Simulation summary

When Zr5TiSi4 (P4/m) is calculated with LDA, the energy of formation is -0.9 eV/atom.
When NiRhCa (Imma, no. 74) is calculated with vdW-DF-cx, the energy of formation is -0.4 eV/atom.
We ran r²SCAN on Ag2HgI4 (I-42m) and found that its energy of formation is -0.5 eV/atom.
When Al₂PtNi₂Ca (Cmmm, no. 65) is calculated with GAM, the energy of formation is -0.4 eV/atom.
When InGa3As4 (Amm2) is calculated with optB88-vdW (remark: doubtful: it includes the strain energy of another functional's geometry), the energy of formation is -0.3 eV/atom.
We ran vdW-DF-C09 on Au₂ScLaO₆ (P2/m, no. 10) (remark: doubtful: it includes the strain energy of another functional's geometry) and found that its energy of formation is -1.8 eV/atom.
When BaSrCu4 (Immm) is calculated with HSE06, the energy of formation is 0.0 eV/atom.
We ran HSE06 on Nb₄C₃ (R3m, no. 160) (remark: doubtful: it includes the strain energy of another functional's geometry) and found that its energy of formation is -0.7 eV/atom.
We ran PET-OMAD-S (machine-learned potential) on In₂TeS₄ (I4/m, no. 87) and found that its energy of formation is -0.4 eV/atom.
We ran AM05 on Hg₂Mg₂S₃Te (Cmmm, no. 65) and found that its energy of formation is -0.6 eV/atom.
When MgK₂GeTe₄ (I4̄2m, no. 121) is calculated with WC, the energy of formation is -0.7 eV/atom.
When Na₂KCsS₂ (P4mm, no. 99) is calculated with PET-OMat-S (machine-learned potential), the energy of formation is -1.1 eV/atom.
When InGaSb2 (Pmm2) is calculated with r²SCAN, the energy of formation is 0.0 eV/atom.
We ran r²SCAN on Au₂BeGeO₄ (I4̄, no. 82) and found that its energy of formation is -1.1 eV/atom.
When Zr₃La (Cmmm, no. 65) is calculated with MACE-MPA-0 (machine-learned potential), the energy of formation is 0.2 eV/atom.
We ran GGA-PBEsol on Mn₂SrH₆ (P6/mmm, no. 191) and found that its energy of formation is -0.2 eV/atom.
When Pd₃Hf₅ (P4/mmm, no. 123) is calculated with HSE06, the energy of formation is -0.6 eV/atom.
We ran r²SCAN on AuZrGe₂ (P4/nmm, no. 129) and found that its energy of formation is -0.4 eV/atom.
We ran PET-OMat-S (machine-learned potential) on MoHfC (Fmmm, no. 69) and found that its energy of formation is 0.0 eV/atom.
When SnIn₂Sb (R3m, no. 160) is calculated with MS1 (remark: doubtful: it includes the strain energy of another functional's geometry), the energy of formation is 0.0 eV/atom.
We ran PBEsol+D3 on Mg2Cd2HgTe5 (Imm2) and found that its energy of formation is -0.4 eV/atom.
We ran GAM on Mo₃TiB₄ (Pmm2, no. 25) and found that its energy of formation is -0.9 eV/atom.
When Li2CaO2 (P-3m1) is calculated with r²SCAN, the energy of formation is -2.5 eV/atom.
We ran PET-OMat-S (machine-learned potential) on BaTiS₃ (barium titanium sulfide) (R3̄c, no. 167) and found that its energy of formation is -1.6 eV/atom.
We ran BLYP on ZrMg₃ (Cmmm, no. 65) and found that its energy of formation is 0.0 eV/atom.
We ran HSE06 on In₂Ti₆N (P4/mmm, no. 123) (remark: doubtful: it includes the strain energy of another functional's geometry) and found that its energy of formation is -0.6 eV/atom.
We ran RPA@r²SCAN on Ba₂NH (barium nitride hydride) (P3̄m1, no. 164) and found that its energy of formation is -0.6 eV/atom.
We ran PET-MAD-S 1.6 (machine-learned potential) on Ge₄SSe₂Te (P4mm, no. 99) and found that its energy of formation is -0.1 eV/atom.
When YCu4Al2 (I4/mmm) is calculated with WC (remark: doubtful: it includes the strain energy of another functional's geometry), the energy of formation is -0.3 eV/atom.
When ScY₃O (Pm3̄m, no. 221) is calculated with BEEF-vdW, the energy of formation is -1.1 eV/atom.
When AlVTi₂C₂ (P3m1, no. 156) is calculated with rMS-RPBEl (remark: doubtful: it includes the strain energy of another functional's geometry), the energy of formation is -0.7 eV/atom.
When double perovskite barium indium tantalate is calculated with GGA-PBEsol, the energy of formation is -2.8 eV/atom.